Simulation summary

Task: estimate the optPBE-vdW result for MgZnIn₄O₈ (F4̄3m) (remark: doubtful).
Answer: orientationally averaged effective hole mass (harmonic average) 1.660 mₑ

Q: What does MS-B86bl give for CaSiAs2 (I-42d)?
A: The orientationally averaged effective hole mass (harmonic average) is 0.309 mₑ.

Task: estimate the DFT-PBEsol result for Rb2LuGaBr5Cl (P1) (remark: doubtful).
Answer: orientationally averaged effective hole mass (harmonic average) 0.733 mₑ

Q: What does AK13 give for Ba₃Bi₂O₈ (R3̄m)?
A: The orientationally averaged effective hole mass (harmonic average) is 1.128 mₑ.

Q: What does r2SCAN+D3(BJ) give for LaIrH₆ (R3̄m)?
A: The orientationally averaged effective hole mass (harmonic average) is 0.461 mₑ.

Q: What does DFT-r2SCAN give for KLi₂F₃ (Immm) (remark: doubtful)?
A: The orientationally averaged effective hole mass (harmonic average) is 2.388 mₑ.

Task: estimate the DFT-PBEsol result for Zn5Se4Te (R3m).
Answer: orientationally averaged effective hole mass (harmonic average) 0.242 mₑ

Q: What does TASK give for Au3TaSe2Te2 (Cmm2)?
A: The orientationally averaged effective hole mass (harmonic average) is 0.375 mₑ.

Task: estimate the PBEsol+U result for Ag₂HgSiSTe₃ (Cm).
Answer: orientationally averaged effective hole mass (harmonic average) 0.144 mₑ

Q: What does mBJ give for K₂CuIrH₆ (P3̄m1) (remark: doubtful)?
A: The orientationally averaged effective hole mass (harmonic average) is 4.726 mₑ.

Task: estimate the DFT-r2SCAN result for CaZn2WO6 (R3).
Answer: orientationally averaged effective hole mass (harmonic average) 1.944 mₑ

Q: What does DFT-PBEsol give for Ca₂Mg₄Te₃S₃ (C2/m)?
A: The orientationally averaged effective hole mass (harmonic average) is 0.390 mₑ, the G_VRH is 26.94 GPa, the Young's modulus (Voigt–Reuss–Hill average) is 66.92 GPa, the maximum zone-centre vibrational frequency of the computational cell is 320.3 cm^-1, the mixing energy relative to CaMg₂S₃ and CaMg₂Te₃ in the P3̄m1 structure is 86.23 meV atom⁻¹ and the νH is 0.242.